Relaxed structures from a DFT study of Ti on Hf's site near the interface of amorphous HfO2 on amorphous InGaZn4O7

They can include metastable forms and reference structures, such as a clean host or a free molecule. Learned potentials proposed many of the starting structures, and made any amorphous part.

A periodic cell (Ga11Hf39In11O157TiZn44, charge -1, net moment 1 μB), relaxed in HSE06:
263
Lattice="11 0 0 0 11 0 0 0 26.5684" pbc="T T T"
O 4.384 8.609 0.103
O 10.937 7.103 0.527
O 2.945 6.47 0.636
In 1.474 2.501 0.85
O 6.762 8.962 0.907
O 9.712 9.487 0.863
Zn 7.339 7.097 1.105
Zn 0.154 10.782 1.053
O 6.164 5.541 1.304
Zn 5.897 1.785 1.42
Zn 2.871 8.367 1.434
O 1.871 9.967 1.447
O 1.28 4.467 1.451
O 5.155 10.972 1.493
In 7.982 10.495 1.565
O 10.866 1.577 2.011
Zn 4.418 6.022 1.967
Zn 3.318 0.064 2.166
Zn 10.166 7.904 2.178
O 7.82 1.426 2.263
O 2.625 1.865 2.474
Zn 5.535 9.149 2.509
O 5.388 3.228 2.569
O 8.889 4.114 2.681
Zn 6.907 4.363 2.703
Ga 9.299 2.353 2.762
O 8.425 7.232 2.773
O 4.228 7.805 2.861
Zn 1.468 5.165 3.203
O 3.453 5.418 3.601
O 0.112 6.505 3.641
O 7.05 9.953 3.565
Zn 0.983 1.846 3.725
In 3.741 3.212 3.744
O 10.264 9.164 3.905
O 3.99 10.57 4.008
In 9.039 5.695 4.127
Zn 5.786 0.227 4.405
O 1.723 3.534 4.426
Zn 8.218 8.67 4.431
O 9.961 1.873 4.494
O 7.085 4.876 4.619
Ga 3.62 7.039 4.605
O 2.19 8.347 4.578
Zn 10.146 10.934 4.725
Ga 0.403 7.943 4.768
O 5.025 2.076 5.038
O 1.277 0.298 5.099
Ga 2.741 10.024 5.174
Zn 6.379 3.364 5.515
O 8.287 7.183 5.667
O 5.065 7.393 5.681
Zn 1.058 4.681 5.919
O 10.055 4.957 5.857
Zn 9.578 3.058 6.103
Zn 6.528 6.142 6.094
O 8.903 10.397 6.107
O 2.401 6.086 6.264
O 6.017 10.851 6.39
O 0.091 7.922 6.572
Ga 1.192 1.339 6.659
O 7.783 2.414 6.74
Zn 4.683 1.322 6.78
Zn 5.371 8.977 6.756
Ga 7.699 0.503 6.941
O 0.475 2.989 6.934
O 5.367 4.512 6.907
O 3.304 9.487 6.885
In 9.471 6.556 7.33
O 2.861 1.113 7.403
Zn 10.2 9.56 7.36
Zn 3.708 5.29 7.508
Zn 2.007 7.66 7.547
O 0.105 0.301 7.724
O 7.645 5.525 7.997
In 6.597 3.653 8.438
O 6.352 8.337 8.368
O 5.239 2.023 8.526
Ga 2.682 10.455 8.474
Zn 0.64 3.875 8.738
O 9.407 8.389 8.749
O 7.714 0.255 8.753
O 10.674 5.557 8.758
O 1.472 9.09 8.837
O 2.61 4.146 8.918
O 3.49 6.891 8.87
Zn 3.329 2.356 9.233
Ga 0.258 0.917 9.461
Zn 4.646 8.347 9.463
Zn 5.772 0.509 9.591
In 6.752 6.445 9.627
O 4.207 10.246 9.605
O 2.061 0.77 9.834
In 7.72 9.329 9.803
O 10.708 2.583 9.864
O 5.353 4.899 10.067
In 10.942 8.924 10.272
Zn 8.269 1.357 10.432
O 7.366 3.119 10.434
O 10.137 10.855 10.4
In 3.306 5.506 10.468
Ga 10.297 5.908 10.495
O 8.443 6.106 10.908
O 6.066 7.982 10.87
O 4.046 2.109 11.083
O 0.541 7.128 11.069
O 6.926 10.972 11.094
Zn 5.558 3.348 11.383
O 8.94 8.84 11.502
In 3.35 10.996 11.533
Zn 8.439 4.252 11.646
Zn 10.781 2.617 11.831
O 10.438 4.554 11.76
O 1.629 9.826 11.957
O 2.308 4.612 12.12
O 3.72 6.903 12.111
Zn 2.061 7.965 12.156
Zn 9.416 10.599 12.236
O 9.083 1.585 12.301
Zn 2.711 2.675 12.446
Zn 8.316 7.357 12.565
Ga 5.179 7.957 12.564
O 4.718 9.745 12.598
Zn 6.377 10.786 12.938
O 1.018 1.864 13.071
Zn 0.605 5.402 13.123
O 5.139 4.014 13.211
O 3.729 0.953 13.479
O 6.537 7.035 13.451
O 8.201 4.091 13.583
Zn 3.507 5.152 13.625
Zn 1.04 10.938 13.675
O 6.523 1.618 13.786
O 1.395 7.143 13.776
Ga 8.257 2.256 13.85
O 9.573 6.625 13.917
O 10.218 9.987 13.879
Zn 6.509 5.08 14.003
Zn 10.743 8.131 14.317
O 7.171 9.594 14.29
O 2.912 3.194 14.469
Zn 4.067 10.282 14.616
Hf 4.797 2.242 14.688
O 0.011 4.166 14.705
O 4.5 8.257 14.761
O 2.136 9.828 14.941
Ti 1.232 2.746 15.06
O 9.218 1.478 15.192
Hf 9.326 5.207 15.361
O 3.11 5.806 15.44
Hf 2.563 7.757 15.413
Hf 8.738 10.339 15.371
Hf 6.52 7.85 15.538
O 7.304 5.899 15.631
O 0.966 1.093 15.667
O 4.773 0.71 16.042
O 5.098 3.792 16.043
O 0.639 7.927 16.148
O 8.472 8.362 16.131
O 8.19 3.754 16.239
O 7.533 0.422 16.598
O 10.282 10.016 16.582
O 1.803 3.376 16.78
Hf 1.307 10.339 16.872
O 5.386 6.571 17.008
O 5.872 9.101 17.023
Hf 3.388 4.661 17.107
O 9.825 6.029 17.137
Hf 8.719 2.058 17.22
O 2.883 8.797 17.195
Hf 6.597 4.718 17.371
Hf 10.107 8.049 17.449
Hf 5.838 0.071 17.681
O 1.968 0.737 18.081
O 10.218 3.512 18.066
Hf 4.468 7.938 18.174
O 10.149 1.025 18.283
O 7.235 2.855 18.333
O 2.981 6.244 18.316
Hf 0.895 2.331 18.471
O 4.877 4.273 18.494
O 0.34 9.412 18.621
O 7.67 5.819 18.744
O 8.764 8.671 18.92
O 7.476 0.287 19.043
O 4.718 9.879 18.976
O 5.074 1.488 19.213
O 2.309 3.809 19.18
Hf 9.537 5.104 19.185
O 0.309 6.883 19.332
Hf 9.345 10.615 19.571
O 5.624 7.435 19.825
Hf 4.171 3.227 20.071
Hf 1.841 5.683 20.072
Hf 7.194 1.989 20.331
Hf 7.654 7.693 20.284
O 8.637 3.643 20.384
Hf 1.056 8.767 20.355
O 0.63 2.003 20.487
O 2.742 7.571 20.627
O 2.385 10.309 20.565
Hf 4.341 10.972 20.56
O 10.941 4.679 20.707
O 8.982 1.134 20.842
O 8.978 6.408 20.919
O 10.865 10.337 21.042
O 5.873 3.417 21.099
O 3.318 1.667 21.179
O 3.546 4.98 21.177
O 8.341 9.516 21.282
O 6.142 0.516 21.433
Hf 10.024 2.743 21.545
Hf 4.682 7.39 21.663
Hf 1.567 0.717 21.826
O 4.7 9.444 21.896
O 10.945 7.988 22.05
O 6.701 7.985 22.147
O 1.387 5.938 22.3
Hf 10.21 5.896 22.456
O 5.728 5.886 22.625
O 7.81 2.524 22.653
Hf 6.586 10.037 22.714
Hf 9.876 9.855 22.839
O 10.833 1.167 22.921
O 1.72 3.258 22.963
Hf 6.523 4.069 22.962
O 1.615 9.726 23.002
Hf 2.94 4.683 23.128
O 10.283 3.947 23.171
O 3.55 7.263 23.349
O 8.259 5.49 23.42
Hf 1.525 7.711 23.445
O 8.277 10.885 23.546
O 4.605 3.486 23.623
O 2.342 0.992 23.774
O 8.825 8.268 23.773
Hf 7.098 7.077 24.088
O 5.722 0.591 24.221
Hf 0.531 2.461 24.485
O 10.945 6.725 24.45
O 6.055 8.891 24.487
Hf 7.739 1.502 24.639
O 10.77 9.666 24.727
Hf 4.05 1.881 24.843
O 2.443 5.668 24.848
Zn 9.128 4.134 24.87
O 7.172 3.577 24.952
Hf 1.832 10.429 24.996
O 9.53 2.099 25.079
O 5.585 6.114 25.235
O 2.138 8.406 25.259
Hf 3.891 7.151 25.46
O 2.388 2.894 25.593
Hf 9.84 8.096 25.634
O 3.66 0.02 25.732
O 10.976 4.108 25.708
O 8.178 7.002 25.895
O 0.804 0.878 26.035
Hf 5.554 10.177 26.059
O 7.287 0.366 26.292
Zn 5.903 4.397 26.257
O 5.112 2.59 26.354
Hf 1.082 5.631 26.394

A periodic cell (Ga22Hf79In22O314TiZn88), relaxed in HSE06:
526
Lattice="11 11 0 -11 11 0 0 0 26.5684" pbc="T T T"
O -6.603 8.621 0.109
O 4.404 8.618 0.093
O -0.049 7.114 0.547
O -0.048 18.115 0.543
O 2.958 6.481 0.631
O 2.952 17.489 0.639
In 1.474 2.522 0.847
O -4.218 8.972 0.897
O 6.789 8.974 0.887
O -1.281 9.497 0.883
In 1.468 13.518 0.85
O -1.275 20.498 0.877
Zn 0.159 10.792 1.047
Zn 0.167 21.792 1.047
Zn -3.657 7.102 1.102
Zn -3.656 18.103 1.095
O -4.832 5.545 1.313
O -4.829 16.545 1.308
Zn -8.138 8.384 1.396
Zn 2.863 8.385 1.37
Zn -5.107 12.8 1.42
Zn 5.902 12.797 1.414
O 1.305 4.486 1.464
O -9.133 9.975 1.501
O 1.868 9.976 1.477
O -5.84 10.984 1.502
O 5.16 10.983 1.492
O 1.299 15.482 1.463
In -3.011 10.515 1.557
In 7.996 10.516 1.551
Zn 4.413 6.014 1.938
Zn 4.413 17.024 1.946
O -0.13 1.592 2.016
O -0.136 12.588 2.02
Zn -0.825 7.916 2.187
Zn -7.677 11.078 2.172
Zn 3.323 11.076 2.161
Zn -0.827 18.917 2.18
O -3.187 12.435 2.28
O 7.821 12.435 2.276
Zn -5.451 9.171 2.474
Zn 5.554 9.179 2.461
O -8.376 12.88 2.479
O 2.62 12.875 2.479
O -5.619 14.241 2.582
O 5.39 14.229 2.588
O -2.112 4.119 2.696
Zn -4.093 4.369 2.706
O -2.116 15.116 2.699
Zn -4.095 15.371 2.706
Ga -1.697 2.361 2.762
O -2.568 7.238 2.785
O -6.751 7.828 2.834
O 4.255 7.833 2.81
Ga -1.702 13.357 2.767
O -2.57 18.237 2.779
Zn 1.477 5.181 3.218
Zn 1.476 16.181 3.213
O 3.458 5.461 3.622
O -3.943 9.958 3.567
O 7.057 9.961 3.559
O 3.457 16.45 3.617
Zn 0.986 1.855 3.724
O 0.113 6.5 3.673
Zn 0.983 12.855 3.726
In -7.267 14.225 3.745
In 3.733 14.222 3.738
O 0.111 17.502 3.666
O -0.723 9.161 3.931
O -0.732 20.163 3.922
O -7.013 10.578 4.018
O 3.987 10.57 4.005
In -1.967 5.698 4.134
In -1.967 16.699 4.13
O 1.73 3.542 4.442
Zn -2.787 8.655 4.411
Zn 8.21 8.656 4.403
Zn -5.215 11.22 4.402
Zn 5.782 11.221 4.396
O 1.727 14.543 4.437
O -1.038 1.874 4.497
Ga 3.698 7.132 4.502
O -1.041 12.871 4.501
Ga 3.676 18.108 4.531
O -3.925 4.879 4.627
O 2.21 8.339 4.623
O -3.926 15.882 4.629
O 2.202 19.342 4.609
Zn -0.859 10.933 4.729
Zn 10.14 10.936 4.721
Ga 0.415 7.936 4.792
Ga 0.408 18.942 4.782
O -5.988 13.082 5.044
O 5.003 13.079 5.045
O -9.722 11.306 5.104
O 1.283 11.31 5.107
Ga -8.261 10.034 5.184
Ga 2.744 10.04 5.182
Zn -4.642 14.373 5.514
Zn 6.351 14.37 5.507
O -2.732 7.187 5.675
O -5.947 7.406 5.693
O 5.057 7.412 5.686
O -2.733 18.191 5.669
Zn 1.013 4.657 5.944
O -0.984 4.945 5.869
Zn 1.023 15.671 5.932
O -0.979 15.951 5.864
Zn -1.448 3.047 6.1
Zn -4.485 6.147 6.091
O -2.095 10.433 6.127
O 8.908 10.437 6.122
Zn -1.445 14.052 6.101
Zn -4.487 17.148 6.095
O 2.279 6.028 6.418
O -4.985 10.859 6.389
O 6.02 10.862 6.38
O 2.314 17.05 6.367
O 0.051 7.925 6.583
O 0.06 18.931 6.576
Ga 1.185 1.334 6.667
Ga 1.185 12.342 6.667
O 7.76 13.427 6.746
Zn -5.641 8.99 6.777
Zn 5.355 8.998 6.774
Zn -6.331 12.312 6.778
Zn 4.664 12.301 6.778
O -3.238 13.426 6.75
O 0.438 2.966 6.945
O -7.68 9.531 6.89
O 3.346 9.574 6.886
O 0.443 13.977 6.935
O -5.649 15.521 6.913
O 5.357 15.524 6.908
Ga -3.315 11.516 6.957
Ga 7.686 11.518 6.951
In -1.549 6.555 7.334
In -1.55 17.563 7.325
Zn -0.828 9.56 7.372
O -8.147 12.138 7.419
O 2.847 12.16 7.435
Zn -0.827 20.563 7.366
Zn 3.684 5.273 7.519
Zn 3.693 16.285 7.508
Zn 1.909 7.557 7.642
Zn 1.951 18.601 7.597
O 0.139 0.266 7.738
O 0.136 11.269 7.734
O -3.37 5.528 8.01
O -3.378 16.533 8.004
O -4.654 8.344 8.377
O 6.334 8.345 8.376
In -4.427 14.666 8.446
In 6.575 14.666 8.439
Ga -8.331 10.446 8.477
Ga 2.669 10.45 8.475
O -5.755 13.022 8.515
O 5.247 13.023 8.509
Zn 0.64 3.878 8.743
Zn 0.643 14.886 8.731
O -0.332 16.567 8.737
O -0.328 5.565 8.752
O -1.606 8.387 8.764
O 1.479 9.061 8.842
O -3.297 11.258 8.763
O 7.705 11.26 8.756
O -1.612 19.385 8.751
O 2.604 4.128 8.949
O 3.501 6.878 8.905
O 2.606 15.138 8.934
O 3.509 17.885 8.886
O 1.482 20.058 8.851
Zn -7.678 13.34 9.233
Zn 3.323 13.346 9.222
Ga 0.259 0.915 9.466
Zn -6.357 8.348 9.49
Zn 4.626 8.352 9.492
Ga 0.253 11.91 9.463
In -4.248 6.455 9.638
O -6.797 10.245 9.605
O 4.195 10.249 9.613
Zn -5.246 11.523 9.615
Zn 5.744 11.533 9.621
In -4.269 17.46 9.629
In -3.286 9.336 9.82
In 7.702 9.34 9.805
O -8.942 11.754 9.84
O -0.304 13.58 9.824
O -0.295 2.579 9.854
O 2.05 11.75 9.851
O -5.64 15.888 10.06
O 5.365 15.894 10.05
In -0.054 8.933 10.296
In -0.063 19.93 10.284
O -0.877 10.859 10.401
O 10.127 10.855 10.39
Zn -2.741 12.352 10.446
Zn 8.263 12.352 10.431
O -3.634 14.117 10.418
O 7.371 14.119 10.41
In 3.312 5.491 10.486
Ga -0.708 5.911 10.493
In 3.319 16.503 10.471
Ga -0.731 16.92 10.468
O -2.558 6.103 10.904
O -4.921 7.985 10.88
O 6.056 7.982 10.879
O -2.576 17.116 10.888
O 0.539 7.123 11.061
O -4.084 10.975 11.102
O 6.909 10.975 11.091
O -6.932 13.084 11.064
O 4.075 13.091 11.054
O 0.513 18.124 11.075
Zn -5.435 14.333 11.384
Zn 5.576 14.345 11.381
O -2.056 8.845 11.507
In -7.657 10.981 11.538
In 3.325 10.977 11.544
O -2.074 19.856 11.488
Zn -2.557 4.246 11.64
Zn -2.58 15.269 11.643
O -0.559 4.547 11.743
O -0.58 15.557 11.719
Zn -0.215 2.613 11.827
Zn -0.24 13.628 11.781
O -9.387 9.816 11.937
O 1.598 9.793 11.944
O 2.315 4.584 12.115
O 3.709 6.897 12.101
O 2.305 15.616 12.094
O 3.722 17.921 12.074
Zn 2.067 18.968 12.147
Zn 2.044 7.938 12.185
Zn 9.418 10.608 12.235
Zn -1.578 10.603 12.253
O -1.917 12.589 12.305
O 9.078 12.589 12.286
Zn -8.27 13.648 12.446
Zn 2.742 13.68 12.402
Zn -2.678 7.36 12.572
Ga 5.16 7.946 12.593
Ga -5.825 7.955 12.59
O -6.278 9.743 12.589
O 4.707 9.736 12.592
Zn -2.705 18.383 12.557
Zn 6.366 10.778 12.938
O 1.027 1.848 13.043
Zn -4.622 10.786 12.954
O 1.02 12.838 12.977
Zn 0.593 5.376 13.13
Zn 0.555 16.467 13.076
O -5.871 14.996 13.196
O 5.155 15.025 13.182
O -4.451 7.029 13.445
O 6.538 7.02 13.436
O -7.257 11.948 13.462
O 3.707 11.939 13.466
O -2.799 4.079 13.568
Zn 3.49 5.114 13.638
O -2.825 15.101 13.566
Zn 3.49 16.118 13.638
Zn -9.967 10.938 13.689
Zn 1.047 10.859 13.699
O 1.388 7.095 13.794
O -4.454 12.617 13.801
O 6.516 12.616 13.761
Ga 8.253 13.247 13.848
O 1.401 18.15 13.762
O -1.424 6.602 13.907
O -0.792 9.956 13.889
Ga -2.727 13.273 13.871
O -1.443 17.669 13.89
O -0.786 20.99 13.87
Zn -4.485 5.076 13.999
Zn -4.516 16.077 13.994
Zn -0.259 8.097 14.346
O -3.82 9.592 14.291
O 7.17 9.585 14.277
Zn -0.248 19.143 14.319
O 2.951 14.211 14.402
O 2.915 3.17 14.468
Zn -6.932 10.272 14.616
Zn 4.071 10.266 14.614
O -0.069 15.278 14.641
O 0.006 4.14 14.691
O -6.494 8.233 14.727
O 4.518 8.21 14.731
Hf -6.192 13.23 14.694
Hf 4.797 13.239 14.678
O 2.182 9.721 14.899
O -8.857 9.811 14.926
Hf 1.131 13.695 14.984
Ti 1.236 2.731 15.061
O -1.688 12.533 15.191
O 9.217 12.463 15.182
Hf -1.674 5.188 15.359
O 3.118 5.764 15.44
Hf 2.577 7.718 15.429
Hf -2.25 10.327 15.385
Hf 8.736 10.328 15.369
Hf -1.715 16.272 15.361
Hf 2.567 18.739 15.411
Hf -4.472 7.838 15.535
Hf 6.509 7.848 15.538
O 3.095 16.786 15.45
O 0.974 1.067 15.638
O -3.691 5.885 15.625
O 0.978 11.859 15.598
O -3.729 16.9 15.623
O -6.227 11.691 16.03
O 4.769 11.699 16.023
O -5.897 14.775 16.041
O 5.097 14.779 16.035
O -2.521 8.347 16.115
O 0.644 18.916 16.142
O -2.528 19.353 16.128
O -2.813 3.734 16.225
O 0.648 7.943 16.167
O -2.8 14.772 16.24
O -0.748 9.994 16.633
O 7.527 11.414 16.588
O -3.458 11.467 16.553
O -0.71 21.009 16.569
O 1.792 3.354 16.774
O 1.829 14.318 16.805
Hf -9.683 10.327 16.866
Hf 1.307 10.279 16.87
O -5.604 6.573 17.001
O 5.384 6.57 17.018
O -5.117 9.103 17.008
O 5.861 9.1 17.016
Hf 3.383 4.635 17.117
O -1.167 6.013 17.124
Hf 3.383 15.64 17.122
O -1.179 17.039 17.145
O -8.103 8.788 17.181
O 2.9 8.773 17.196
Hf 8.717 13.044 17.218
Hf -2.268 13.076 17.228
Hf -4.399 4.708 17.369
Hf -4.405 15.718 17.378
Hf -0.898 8.026 17.471
Hf -0.887 19.053 17.451
Hf -5.145 11.068 17.67
Hf 5.833 11.07 17.677
O -0.783 3.501 18.065
O -9.034 11.733 18.068
O 1.936 11.704 18.08
O -0.752 14.514 18.057
Hf -6.522 7.931 18.172
Hf 4.472 7.928 18.19
O -0.85 1.014 18.279
O 2.974 6.228 18.305
O -0.85 12.037 18.297
O -3.76 13.861 18.331
O 7.239 13.852 18.329
O 2.989 17.235 18.32
Hf 0.89 2.32 18.479
Hf 0.906 13.309 18.512
O -6.121 15.263 18.494
O 4.883 15.264 18.492
O 0.353 20.407 18.614
O -3.32 5.806 18.736
O 0.328 9.392 18.65
O -3.325 16.813 18.747
O -2.249 8.663 18.917
O -2.229 19.67 18.921
O -6.268 9.876 18.963
O 4.725 9.877 18.978
O -3.506 11.284 19.013
O 7.48 11.288 19.033
O 2.315 3.8 19.17
Hf -1.456 5.093 19.188
O -5.912 12.481 19.206
O 5.077 12.487 19.213
O 2.318 14.806 19.202
Hf -1.453 16.097 19.186
O 0.299 6.859 19.328
O 0.319 17.88 19.339
Hf -1.64 10.603 19.566
Hf 9.346 10.613 19.574
O -5.368 7.428 19.825
O 5.638 7.426 19.831
Hf 1.847 5.676 20.065
Hf -6.823 14.219 20.075
Hf 4.18 14.228 20.082
Hf 1.851 16.682 20.079
Hf -3.341 7.687 20.291
Hf 7.664 7.685 20.284
Hf -3.8 12.979 20.317
Hf 7.2 12.987 20.325
O -2.358 3.636 20.386
Hf 1.068 8.764 20.374
O -2.354 14.628 20.373
Hf 1.061 19.762 20.353
O 0.629 1.997 20.491
O 0.628 12.999 20.516
O 2.76 7.563 20.604
O -8.609 10.306 20.558
O 2.393 10.303 20.576
Hf -6.652 10.964 20.55
Hf 4.35 10.972 20.563
O 2.749 18.571 20.629
O -0.055 4.669 20.719
O -0.057 15.678 20.718
O -2.02 12.117 20.843
O 8.983 12.129 20.844
O -2.018 6.4 20.921
O -2.012 17.401 20.917
O -0.13 21.332 21.039
O -0.126 10.336 21.053
O -5.116 14.407 21.097
O 5.886 14.415 21.104
O 3.547 4.968 21.174
O -7.675 12.659 21.172
O 3.321 12.665 21.18
O 3.565 15.992 21.183
O -2.649 9.509 21.283
O 8.346 9.515 21.285
O -4.849 11.51 21.425
O 6.151 11.518 21.434
Hf -0.978 2.737 21.556
Hf -0.993 13.731 21.564
Hf -6.312 7.383 21.662
Hf 4.692 7.392 21.665
Hf -9.426 11.712 21.821
Hf 1.573 11.711 21.837
O -6.292 9.44 21.889
O 4.716 9.442 21.894
O -0.05 7.984 22.065
O 6.715 7.976 22.149
O -0.049 18.984 22.058
O -4.293 7.982 22.152
O 1.397 5.945 22.301
O 1.399 16.94 22.307
Hf -0.775 16.89 22.448
Hf -0.78 5.889 22.451
O -5.264 5.886 22.639
O 5.727 5.883 22.633
Hf -4.41 10.035 22.71
Hf 6.604 10.032 22.705
O -3.162 13.53 22.654
O 7.833 13.527 22.661
Hf -1.121 9.858 22.845
Hf -1.111 20.858 22.842
O -0.158 1.161 22.928
O -0.161 12.16 22.939
O 1.728 3.262 22.963
O -9.387 9.731 22.998
O 1.624 9.722 23.01
O 1.739 14.268 22.978
Hf -4.468 15.069 22.955
Hf 6.537 15.07 22.963
Hf 2.948 4.684 23.126
Hf 2.959 15.692 23.136
O -0.705 3.943 23.184
O -0.703 14.943 23.184
O 3.555 7.281 23.348
O 3.558 18.27 23.35
O -2.728 5.492 23.423
O -2.73 16.49 23.415
Hf 1.531 18.714 23.448
Hf 1.525 7.708 23.464
O -2.722 10.884 23.549
O 8.287 10.883 23.551
O -6.386 14.486 23.622
O 4.619 14.488 23.629
O -2.171 8.272 23.787
O -8.643 11.998 23.77
O 2.35 11.997 23.78
O -2.163 19.27 23.782
Hf -3.891 7.076 24.09
Hf -3.885 18.075 24.087
O -5.273 11.595 24.225
O 5.73 11.597 24.23
Hf 0.539 2.469 24.483
O -0.047 6.72 24.474
O -4.948 8.891 24.489
O 6.065 8.892 24.482
Hf 0.541 13.47 24.486
O -0.037 17.726 24.47
Hf -3.248 12.508 24.636
Hf 7.755 12.509 24.633
O -0.223 9.666 24.737
O -0.22 20.671 24.735
O 2.452 5.683 24.846
Hf -6.944 12.888 24.845
Hf 4.054 12.889 24.849
Zn -1.862 4.14 24.88
O -3.823 14.578 24.946
Zn -1.864 15.138 24.875
O 2.461 16.678 24.858
Hf -9.163 10.44 24.985
Hf 1.837 10.435 24.997
O 7.182 14.58 24.955
O -1.458 2.103 25.088
O -1.463 13.105 25.091
O -5.404 6.123 25.248
O 5.6 6.12 25.242
O 2.145 8.413 25.277
O 2.153 19.421 25.262
Hf 3.911 7.16 25.445
Hf -7.093 7.166 25.453
O 2.396 2.904 25.592
Hf -1.153 8.095 25.642
O 2.395 13.901 25.601
Hf -1.147 19.097 25.637
O -0.011 4.108 25.73
O -7.337 11.027 25.739
O 3.665 11.026 25.739
O -0.015 15.11 25.728
O -2.81 6.995 25.904
O -2.804 17.993 25.899
O 0.819 0.885 26.042
Hf -5.44 10.189 26.046
Hf 5.566 10.192 26.037
O 0.813 11.884 26.045
Zn -5.088 15.402 26.248
O -3.713 11.385 26.298
O 7.29 11.389 26.297
Zn 5.91 15.405 26.251
Hf 1.09 5.643 26.393
O -5.887 13.604 26.362
O 5.111 13.606 26.365
Hf 1.09 16.641 26.393
